Computed values

According to GGA-PBEsol, Sc2SSeH2 in P-3m1 has a reciprocal of the direction-averaged inverse hole effective mass of 0.137 m_e, a G_VRH of 86.36 GPa, a Young's modulus (Voigt–Reuss–Hill average) of 203.6 GPa, an elastic stiffness c11 of 219.8 GPa and an elastic stiffness c12 of 56.71 GPa.